Computed values

formula, space group, case, functional, remark, result
HfSiO4 (hafnium(IV) silicate), "I4_1/amd, No. 141", "F replacing O, total magnetization (μB): 1 for q = 0, 0 for q = -1", HSE, one charge is never the lowest (negative U), (0/−1) charge transition level above the VBM 4.74 eV; (0/−1) charge transition level below the CBM 2.50 eV
sapphire (aluminum(III) oxide), -, "Hf replacing Al neighboring Hf replacing Al, energetically preferred configuration in each charge state", HSE, the spin is unsure; its two charges lie on unlike sites or axes; not checked against measurements, (+1/0) charge transition level above the VBM 6.10 eV; pressure derivative of the (+1/0) level position above the valence-band maximum 13 meV/GPa; pressure coefficient of the depth of the (+1/0) charge transition level below the conduction band edge 38 meV/GPa
C (carbon), "Fd-3m, No. 227", "substitutional S impurity neighboring a substitutional Mg impurity, energetically preferred configuration in each charge state", r²SCAN, the spin is unsure; one charge would lose its carrier to a band, (+2/+1) charge transition level above the VBM -0.26 eV; pressure derivative of the (+2/+1) level position above the valence-band maximum -8 meV/GPa; pressure coefficient of the depth of the (+2/+1) charge transition level below the conduction band edge 13 meV/GPa
β-Ga2O3, C2/m, "Os on Ga's site, on the Ga site with 6 O neighbours at a mean 2.00 Å, net spin 2 μB at charge +1 and 1 μB at charge 0", r²SCAN, this method missed its lab check, (+1/0) charge transition level above the VBM 2.65 eV; (+1/0) charge transition level below the CBM 0.37 eV